At the DFT (r2SCAN) level, Y3PBi2 in P-3m1 shows an average volume per atom of 28.4 Å³ per atom.
At the DFT-PBEsol level, tetragonal BaNbAuAs2 in I-4m2, no. 119 shows a lowest zone-center optical phonon frequency (negative if imaginary) of 59.16 cm^-1.
At the DFT (r2SCAN) level, tetragonal CaHgF4 in P4/nmm, no. 129 (superlattice with 2/2 periodicity) shows a mass per unit volume of 6.283 g/cm3, a mean nearest-neighbour (NN) spacing of 2.378 angstrom, a lattice constant a of 3.893 angstrom, a lattice constant c of 11.05 angstrom, an average distance between Ca and its 8 nearest neighbours of 2.368 angstrom and an average distance between Hg and its 8 nearest neighbours of 2.405 angstrom.
According to EV93, orthorhombic Zn5S3SeTe in Imm2, no. 44 (remark: doubtful) has a hole effective mass (harmonic mean over directions) of 0.524 m_0.
According to DFT (r2SCAN), hexagonal LaCu2Zn3 in P6/mmm, no. 191 has a formation enthalpy of -0.31 eV/atom.
According to DFT-PBEsol, MgGeP2 in I-42d has an average volume per atom of 21.9 Å³ per atom.
According to TM, cubic Mg3NP in Pm-3m, no. 221 has a formation enthalpy of -0.78 eV/atom.
According to PET-OMAD-S (machine-learned potential), tetragonal ScSi2TaO8 in I-4m2, no. 119 has a G_VRH of 107.4 GPa, a Young's modulus E in the Hill approximation of 277.4 GPa, a C11 of 408.0 GPa, a C12 of 69.01 GPa, a C13 of 147.5 GPa and a C33 of 481.0 GPa.
At the DFT-PBEsol level, Cd2Sn2AsP2Sb in C2 shows a G_VRH of 24.07 GPa, a Young's modulus E in the Hill approximation of 63.01 GPa, an ω_max(Γ) of the simulation cell of 307.4 cm^-1, a ΔE_mix vs. C2 Cd2Sn2As3Sb and C2 Cd2Sn2P3Sb of 5.363 meV atom⁻¹, a ν_H of 0.309 and a longitudinal sound speed in the polycrystalline material of 4.024 km/s.
At the hybrid DFT (HSE06) level, rhombohedral Ti2GaAl3 in R-3m, no. 166 shows a lowest zone-center optical phonon frequency (negative if imaginary) of 78.49 cm^-1.
According to DFT (r2SCAN), Zn3RhGa2 in Immm (remark: without LO-TO splitting) has a maximum zone-center phonon frequency (no LO-TO splitting) of 293 cm^-1.
According to DFT (LDA), tetragonal Zr2In in I4/mmm, no. 139 has an electronic density of states near the Fermi level (within about 0.2 eV) of 0.955 states/eV per atom and an average v_F of 3.535 10⁵ m/s.
According to DFT-PBEsol, hexagonal HfZr2 in P6/mmm, no. 191 (remark: without LO-TO splitting) has a maximum zone-center phonon frequency (no LO-TO splitting) of 164 cm^-1.
At the r2SCAN+D3(BJ) level, hexagonal WMo3S8 in P-6m2, no. 187 shows a formation enthalpy of -1.05 eV/atom.
According to PBEsol+DMFT, cubic PdSn2 in Fm-3m, no. 225 (uniaxial [001] strain of -1.5%) has a max. long-lived d moment (PM state) of 0.020 Bohr magnetons, a max. instantaneous d moment of 0.711 Bohr magnetons and a quasi-particle mass in units of the bare band mass of 1.007.
At the DFT (r2SCAN) level, tetragonal Ni8Sn in I4/mmm, no. 139 (remark: without LO-TO splitting) shows a maximum zone-center phonon frequency (no LO-TO splitting) of 277 cm^-1.